With r2SCAN, we obtain for tetragonal Rh4PdGa5 (space group No. 123) a bulk elastic modulus of 195 GPa.
With r2SCAN, we obtain for trigonal Pt2AuTe3 (space group No. 164) a bulk elastic modulus of 67 GPa.
Calculations on tetragonal Nb3PdCu (space group No. 107) with r2SCAN yield a bulk elastic modulus of 183 GPa.
With r2SCAN, we obtain for nalipoite (NaLi2PO4) a bulk elastic modulus of 68 GPa.
With r2SCAN, we obtain for orthorhombic Y2CuTiS5 (space group No. 36) a bulk elastic modulus of 90 GPa.
Calculations on monoclinic TiSnSe4 (space group No. 12) with r2SCAN+rVV10 yield a bulk elastic modulus of 34 GPa.
Calculations on monoclinic Co5Ga (space group No. 12) with r2SCAN yield a bulk elastic modulus of 189 GPa.
With r2SCAN, we obtain for tetragonal VCrPd6 (space group No. 123) a bulk elastic modulus of 174 GPa.
With r2SCAN, we obtain for orthorhombic YF3 (space group Pnma) a bulk elastic modulus of 123 GPa.
Calculations on tetragonal SrIn6 (space group No. 125) with r2SCAN yield a bulk elastic modulus of 39 GPa.
Calculations on MoB2O6 (space group C2) with r2SCAN yield a bulk elastic modulus of 61 GPa.
Calculations on Li2Tm3Ge3 (space group Cmcm) with r2SCAN yield a bulk elastic modulus of 66 GPa.